- Co1 Li2 O3 in Fddd: r²SCAN+U density 4.22 g cm⁻³, ΔE vs. competing phases -9 meV atom⁻¹
- Ba1 Ga2 Ge1 Te5 in P1̄: r²SCAN+rVV10 density 5.44 g cm⁻³, ΔE vs. competing phases 40 meV atom⁻¹, E_coh 3.46 eV atom⁻¹
- Al1 Nb3 O6 in R3̄c: r2SCAN meta-GGA density 6.09 g cm⁻³, ΔE vs. competing phases 52 meV atom⁻¹, E_coh 6.71 eV atom⁻¹
- Ge2 Ir1 O6 in P4₂/mnm: r2SCAN meta-GGA density 8.14 g cm⁻³, ΔE vs. competing phases 52 meV atom⁻¹, E_coh 5.02 eV atom⁻¹
- CrTiF7 in C2221: r²SCAN+U+rVV10 density 3.72 g cm⁻³
- Hf2 N4 Ti1 in Pnma: r2SCAN meta-GGA density 8.87 g cm⁻³, ΔE vs. competing phases 12 meV atom⁻¹, E_coh 7.03 eV atom⁻¹
- Ba2HfIrO6 in R-3m: r2SCAN meta-GGA density 8.76 g cm⁻³, ΔE vs. competing phases -1 meV atom⁻¹, E_coh 6.22 eV atom⁻¹
- In5Si2 in Cmcm: r2SCAN meta-GGA density 6.04 g cm⁻³, E_coh 3.01 eV atom⁻¹, N(EF) 0.34 per eV per atom
- BiCuVO6 in Pc: r²SCAN+rVV10 density 6.88 g cm⁻³, ΔE vs. competing phases 198 meV atom⁻¹, E_coh 4.63 eV atom⁻¹
- Al6 Ge1 in P2₁/m: r2SCAN meta-GGA density 3.24 g cm⁻³, ΔE vs. competing phases 34 meV atom⁻¹, E_coh 3.60 eV atom⁻¹, N(EF) 0.34 per eV per atom
- B1 N3 Zn3 in P6̄: r2SCAN meta-GGA density 4.98 g cm⁻³, ΔE vs. competing phases 62 meV atom⁻¹, E_coh 3.92 eV atom⁻¹
- Ge2 O5 Pd3 in Cm: r2SCAN meta-GGA density 8.10 g cm⁻³, ΔE vs. competing phases 57 meV atom⁻¹, E_coh 4.58 eV atom⁻¹, N(EF) 0.32 per eV per atom
- Mn2 S4 V1 in C2/m: r²SCAN+rVV10 density 3.92 g cm⁻³, ΔE vs. competing phases 18 meV atom⁻¹, E_coh 4.53 eV atom⁻¹, N(EF) 0.21 per eV per atom
- C1 Hf6 Zr2 in Pmn2₁: r2SCAN meta-GGA density 11.26 g cm⁻³, ΔE vs. competing phases 53 meV atom⁻¹, E_coh 6.57 eV atom⁻¹, N(EF) 0.58 per eV per atom
- Cu1 Fe1 Lu2 O5 in P6̄m2: r²SCAN+U density 7.66 g cm⁻³, ΔE vs. competing phases 23 meV atom⁻¹
- Ca6 Mn7 Na1 Te14 in P3̄: r2SCAN meta-GGA density 5.09 g cm⁻³, ΔE vs. competing phases 76 meV atom⁻¹, E_coh 3.54 eV atom⁻¹, N(EF) 0.24 per eV per atom